Simulation summary

Ga₅N₂As₂Sb (R3m)
functional: r2SCAN meta-GGA
frequency of the lowest Γ-point optical mode (negative values denote imaginary frequencies): 38.90 cm^-1